Simulation summary

Calculations on CuAu I ((001)-plane biaxial strain: +0.5%) with PET-OMat-S (machine-learned potential) yield an energy relative to the unstrained structure of 0.090 meV per atom and an average of the two in-plane principal stresses (tension taken as positive) of 0.187 GPa. Calculations on GeSSe (P3m1) (-1.5% uniaxial strain along [0001], other dimensions held) with r2SCAN+D3(BJ) yield an energy relative to the unstrained structure of 0.702 meV per atom and a uniaxial tensile stress (negative in compression) of -0.544 GPa. With MACE-MPA-0 (machine-learned potential), we obtain for NaTl-type InNa ((001)-plane biaxial strain: +2.4%) an energy relative to the unstrained structure of 1.700 meV per atom and an average of the two in-plane principal stresses (tension taken as positive) of 0.447 GPa. Calculations on delafossite AlCuO₂ (R3̄m) ((0001)-plane biaxial strain: +0.5%) with DFT-PBEsol yield an energy relative to the unstrained structure of 0.322 meV per atom. With DFT-PBEsol, we obtain for A-type La₂O₃ ((0001)-plane biaxial strain: +1.2%) an energy relative to the unstrained structure of 3.125 meV per atom and an average of the two in-plane principal stresses (tension taken as positive) of 2.679 GPa. Calculations on GaAs ((001)-plane biaxial strain: -3%) with r2SCAN+D3(BJ) yield an energy relative to the unstrained structure of 17.33 meV per atom and an average of the two in-plane principal stresses (tension taken as positive) of -4.251 GPa. With PET-OMAD-S (machine-learned potential), we obtain for ordered Mg₀.₅Zn₀.₅O (R3̄m) ((112̄0)-plane biaxial strain: +1.5%) an energy relative to the unstrained structure of 4.373 meV per atom and an average of the two in-plane principal stresses (tension taken as positive) of 4.811 GPa. Calculations on Pt ((001)-plane biaxial strain: +1.5%) with SevenNet-l3i5 (machine-learned potential) yield an energy relative to the unstrained structure of 3.627 meV per atom and an average of the two in-plane principal stresses (tension taken as positive) of 2.360 GPa. Calculations on cubic Rb₂Se ((001)-plane biaxial strain: -0.75%) with SevenNet-0 (machine-learned potential) yield an energy relative to the unstrained structure of 0.406 meV per atom and an average of the two in-plane principal stresses (tension taken as positive) of -0.195 GPa. With Tersoff (force field), we obtain for C (Fd3̄m) ((001)-plane biaxial strain: +2%) an energy relative to the unstrained structure of 16.06 meV per atom and an average of the two in-plane principal stresses (tension taken as positive) of 21.87 GPa. With EAM (force field), we obtain for W (Im-3m) (-1% biaxial strain in the (111) plane) an energy relative to the unstrained structure of 5.616 meV per atom and an average of the two in-plane principal stresses (tension taken as positive) of -5.896 GPa. Calculations on InN (uniaxial strain ε = -0.5% along [0001]) with GFN1-xTB (tight binding) yield an energy relative to the unstrained structure of 0.135 meV per atom and a uniaxial tensile stress (negative in compression) of -0.509 GPa. With DFT-PBEsol, we obtain for rock-salt PbS (+3% (001) biaxial strain, out-of-plane dimension fixed) an energy relative to the unstrained structure of 20.81 meV per atom and an average of the two in-plane principal stresses (tension taken as positive) of 4.032 GPa. With DFT-PBE, we obtain for alpha-Mg₃Sb₂ ((0001)-plane biaxial strain: -1.5%) an energy relative to the unstrained structure of 3.683 meV per atom and an average of the two in-plane principal stresses (tension taken as positive) of -1.549 GPa. With r2SCAN+rVV10, we obtain for MgO (shear strain of +6.75% between the [001] and [110] directions) an energy relative to the unstrained structure of 20.76 meV per atom and a τ of 10.75 GPa. Calculations on ordered Ge₀.₇₅Si₀.₂₅ (P4̄m2) ((001)-plane biaxial strain: +3%) with MACE-MPA-0 (machine-learned potential) yield an energy relative to the unstrained structure of 14.23 meV per atom and an average of the two in-plane principal stresses (tension taken as positive) of 3.217 GPa.